Calculated properties

| crystal | system | functional | remark | mean length of the stretching bonds [Å] |
|---|---|---|---|---|
| (101)-oriented alpha-cristobalite SiO$_2$ with 4.9 Q3 Si-OH surface sites per nm² | band of the Si-O stretch of OH bonded to Si (mixed with the motion of the slab's own bonds; bend of OH bonded to Si; 2 modes per cell) at the reacting site after the step O-H* + SiH2I2 → O-SiH2I* + HI, cell area 1.6 nm² | rev-vdW-DF2 | the product may have lower forms | 1.640 |
| clean Si(111)-2×2 with adatoms | band of the antisymmetric C-H stretch of CH3 bonded to Si (2 modes per cell) at the reacting site after the step SiH3CH3(g) → SiH2CH3* + H* (at an adatom and the nearest rest atom (bare Si and bare Si)), cell area 1.5 nm² | rev-vdW-DF2 | the product may have lower forms | 1.102 |